the Ni2CoWSi5(11-20) surface (P3m1, #156) (film thickness 5.6 Å) was studied in EV93, where its work function equals 4.33 eV. Co substituting for Cr in CrIr7 (Fm-3m) (1 in 4) was studied in PBEsol (remark: doubtful: the cells may be in different spin or electronic states, so their differences needn't come from the stated change), where its substitution energy equals 0.77 eV. A (110) film of MgZrZn2 (about 9 Å thick, with Li for the outermost Mg) was studied in HSE06, where its calculated Eg equals 0.00 eV. Within TM, the RuZrSb(110) surface (F-43m, #216) (film thickness 19.9 Å) (remark: doubtful: it includes the strain energy of another functional's geometry) is found to have a γ_surf of 1.67 J/m². Within SCAN+rVV10, γ-silver tungsten oxide (Fd-3m, #227) is found to have a volume per atom of 14.3 Å³/atom. Within PBEsol, Cu4MoTaTi6 (I4/mmm, #139) is found to have a mass density of 7.692 g/cc, a nearest-neighbor distance averaged over all atoms of 2.663 Å, a length of lattice vector a of 4.449 Å, a unit-cell edge length c of 17.85 Å, a mean nearest-neighbour (NN) distance of molybdenum for a coordination number of 8 of 2.692 Å and a mean nearest-neighbour (NN) distance of tantalum for a coordination number of 8 of 2.692 Å. Within r2SCAN, SnAuZr6 (Pm-3, #200) is found to have a N(E) within ~0.4 eV of EF of 0.797 states/eV per atom. ZnHf3O (Cmcm, #63) was studied in r2SCAN, where its length of lattice vector a equals 3.351 Å, its unit-cell parameter b equals 11.06 Å, its unit-cell edge length c equals 8.727 Å, its mass density equals 12.66 g/cc, its nearest-neighbor distance averaged over all atoms equals 2.358 Å and its shortest interatomic contact equals 2.254 Å. A nanosheet of SnPd5Te2 (I4/mmm, #139) (1 ML) was studied in HSE06+D3(BJ), where its N(E) within ~0.2 eV of EF equals 0.323 states/eV per atom. Mo3SeS3Te2 (Cm, #8) was studied in r2SCAN+rVV10, where its mean nearest-neighbour (NN) distance of sulfur for a coordination number of 3 equals 2.421 Å and its mean nearest-neighbour (NN) distance of selenium for a coordination number of 3 equals 2.528 Å. A nanosheet of HRhS2 (Pmn21, #31) (3-layer-thick film) was studied in rVV10, where its reciprocal of the direction-averaged inverse hole effective mass equals 1.114 mₑ. Within LDA, AgCo2 (P-3m1, #164) is found to have a N(E) within ~0.2 eV of EF of 0.817 states/eV per atom, a spin polarization near EF of -58.36 % and a largest on-site spin moment of 1.611 μB. Within PET-OMAD-S (machine-learned potential), RbSiH3 (rubidium silanide) (P21/m, #11) is found to have a bulk modulus K of 11 GPa. Within PBEsol+DMFT, CaCuO2 (Cmmm) is found to have a maximum PM-phase persistent d-shell moment of 0.222 μB, a largest instantaneous d-shell magnetic moment of 0.789 μB and a QP mass enhancement of 2.002. Within r2SCAN+D3(BJ)-ATM+SOC, the (10-10) surface of PtCu2 (P-3m1) (4.6 Å film) is found to have a γ_surf of 2.09 J/m². Pb8SeSTe6 (P-1, #2) was studied in LDA, where its modulus of rigidity (Hill average) equals 31.17 GPa, its E_VRH equals 77.81 GPa, its highest Γ-point phonon frequency of the simulation cell equals 152.7 cm^-1, its E_mix (ref. Pb4STe3 and Pb4SeTe3, both C2/m) equals 0.632 meV per atom, its ν (Hill average) equals 0.248 and its polycrystalline longitudinal elastic wave velocity vl equals 3.277 km s⁻¹. Within r2SCAN, a neutral missing Ti atom (v_Ti) (site 2 of 3) in Rb2Ti6O13 (rubidium hexatitanate) (C2/m, #12) (supercell size: 42 atoms, reference: pure elements) is found to have an E_f of 15.56 eV. Within r2SCAN, P on the O site (P_O) (site 3 of 4) in WBa2O5 (Pnma, #62) (1 in every 20 substituted) (remark: doubtful) is found to have a total magnetic moment per cell of 0.500 μB and a largest on-site spin moment of 0.246 μB. Within HSE06, a neutral missing Pd atom (v_Pd) (5-fold site) in AuPd3La2As4 (P-4m2, #115) (calculated in a cell of 30 atoms) is found to have a N(E) within ~0.4 eV of EF of 0.312 states/eV per atom. Si on the Al site (Si_Al) in Al2Co (P4/mmm, #123) (1 in every 16 substituted) was studied in PBEsol, where its substitution energy equals 0.02 eV. The (001) surface of CoNi2Al2 (I4/mmm) (21.5 Å film) was studied in HSE06, where its calculated Eg equals 0.00 eV. Within HSE06, Br substituting for I in CsMgI3 (P63/mmc) (1 in 18) is found to have a calculated maximum bandgap in the neighbourhood of the Fermi energy of 4.173 eV and a calculated HOMO-LUMO energy gap ΔEHL of 4.173 eV. Experiment gives undoped CsMgI3 (CsNiCl3 type, P63/mmc) a band gap of 4.8 eV (approximate value). Within EAM (force field), the Cu9Ag(110) surface (P4/m, #83) (film thickness 12.2 Å) is found to have a γ_surf of 1.53 J/m². A neutral Ga-on-Ag antisite (Ga_Ag) (site 1 of 3) in Ga3ZnAg4La2 (P-4m2, #115) (supercell size: 30 atoms, reference: pure elements) was studied in r2SCAN+SOC (remark: doubtful: it includes the strain energy of another functional's geometry), where its E_f equals -0.72 eV.